Computed values

At the GGA-PBEsol level, rhombohedral KRb₂Cu₃As₂ [R3̄m] shows a calculated band gap of 1.33 eV. At the r²SCAN level, Y8Si5C [I-4] (+2.4% biaxial strain in the (001) plane, other dimensions held) (remark: without LO-TO splitting) shows a maximum zone-center phonon frequency (no LO-TO splitting) of 342 1/cm.